Simulation summary

Mo4CdGeC2 [Amm2] by PET-MAD-S 1.6 (machine-learned potential) => V/N 14 Å³/atom
Ni2CuAl (1 1 0) [Pmmm], thickness t = 8.2 Å by HSE12s => density of states N(E) averaged over approximately E_F ± 0.2 eV 0.263 states/eV per atom
Ti2Pd3Te8Se2 [P3m1], Nb substitutional on Ti (NbTi) (next to 3 Se and 3 Te), 1 in every 6 substituted by DFT-LDA => density of states N(E) averaged over approximately E_F ± 0.4 eV 0.621 states/eV per atom
Y8SiSe3S4 [R-3m], I substitutional on Se (ISe), 1 in every 6 substituted by DFT (PBEsol) => density of states N(E) averaged over approximately E_F ± 0.4 eV 0.373 states/eV per atom
VMo6 [C2/m] by DFT (PBEsol) => theoretical band gap 0.0 eV
Sc6ZnAl5 [Cmmm], neutral Al vacancy defect (VAl) (site 3 of 3), 36-atom supercell, elemental reference states by r2SCAN meta-GGA => formation enthalpy 1.8 eV
YAg5Al7 [C2], neutral Al vacancy defect (VAl) (next to 4 Ag and 6 Al), supercell of 26 atoms by HSE06 hybrid DFT => density of states N(E) averaged over approximately E_F ± 0.4 eV 0.233 states/eV per atom
ZrMnGa5 [P4/mmm] by DFT (PBEsol) => lattice constant a 4.073 angstrom, cell length c 6.736 angstrom
Co2Pt2Cu5 [Imm2] by DFT (PBEsol) => V/N 12 Å³/atom
In2BAs3 [P3m1], Cd substitutional on In (CdIn) (site 4 of 4), 1 in every 16 substituted by DFT-LDA (remark: doubtful: it includes the strain energy of another functional's geometry) => substitution energy E_sub 0.4 eV
V3CrAl5 [Imm2] by r2SCAN meta-GGA (remark: doubtful: the cell and its end members may not have kept one structure) => energy relative to the composition-weighted average of V4Al5 and Cr4Al5 in their I4/mmm forms -39.97 meV per atom
HfMn2P2 [I4/mmm] by PET-OMat-S (machine-learned potential) => V/N 13 Å³/atom
Hf5MnFe4 [P4/mmm] by MACE-MPA-0 (machine-learned potential) => bulk modulus B_0 151 GPa
MnGaSi (1 0 1) [I4/mmm], thickness t = 8.7 Å by r2SCAN meta-GGA (remark: doubtful) => WF 4.3 eV
SnZrO3 [R-3], sheet, 2 layers by DFT-LDA => average electron effective mass 1.37 m₀
Ca2RuAgO6 [R3], Sr substitutional on Ca (SrCa) (site 1 of 2), 1 in every 14 substituted by r2SCAN meta-GGA => substitution energy E_sub 0.2 eV